Simulation summary

At the PBEsol+D3(BJ) level, Al2Si2O7 in #14 (remark: doubtful: it includes the strain energy of another functional's geometry) shows a formation enthalpy of -2.89 eV per atom. As measured, Al2Si2O7 (metakaolinite) has a formation enthalpy of -792.7 kcal/mol (298 K).